At the r2SCAN level, SnGeSc2Te5 in Cm, no. 8 (remark: doubtful: it includes the strain energy of another functional's geometry) shows a heat of formation of -0.8 eV atom⁻¹.
According to PET-OMat-S (machine-learned potential), a GeSi5(100) slab in Imm2, no. 44 (5.8 Å film, hydrogen-capped) has an E_surf with the bulk solid and H2 molecules as reference states of 0.104 J m⁻².
At the PBEsol level, a B2 RhMn(110) slab (12.7 Å film) shows a surface energy γ of 2.2 J m⁻².
At the r2SCAN level, a Ga2InP3(010) slab in Imm2, no. 44 (11.8 Å film) shows a CBM depth below vacuum of 4.4 eV.
According to vdW-DF-C09, Sn replacing Ga in ordered IrIn1.25Ga0.75 in P-43m, no. 215 (1 in 6) (remark: doubtful: it includes the strain energy of another functional's geometry) has an energy of substitution of 0.0 eV.
At the PBEsol level, a sheet of Sn2GeTeSe5 shows a computed energy band gap of 0.0 eV.
According to RPBE+D3, a sheet of Sb2Se3 in Pnma (2 layers) has a CBM effective mass of 0.20 m_e.
According to MACE-MPA-0 (machine-learned potential), PbFe8SbAs2 in I4mm, no. 107 has a mean atomic volume of 15 Å³/atom.
At the HSE06@PBE level, ZnSrNF in P4/nmm, no. 129 shows a computed minimum direct band gap of 2.549 eV.
According to PBE, a neutral Fe vacancy in CoFeSi4 in R-3m, no. 166 (24-atom cell, from the pure elements) has a formation energy E_f of 1.5 eV.
According to rSCAN, the (010) surface of InGaS3 in Cc (10.0 Å film) has a CBM depth below vacuum of 5.0 eV.
At the MACE-MPA-0 (machine-learned potential) level, a neutral S vacancy (site 2 of 2) in a sheet of ordered ZrSSe0.5Te0.5 (36-atom cell, from the pure elements) shows a formation energy E_f of 2.6 eV.
At the r2SCAN level, Fe4Pt4Ni3Pd in P1 shows a computed energy band gap of 0.0 eV.
At the PBEsol level, Ru3Cu in P-6m2 (remark: doubtful: it includes the strain energy of another functional's geometry) shows a heat of formation of 0.1 eV atom⁻¹.
According to PBEsol, ordered In0.375Ga0.375Al0.25As in Pm, no. 6 has a computed energy band gap of 0.2 eV.
According to r2SCAN, a FeB-type TiSi(100) slab (16.3 Å film) has a vacuum work function of 2.9 eV.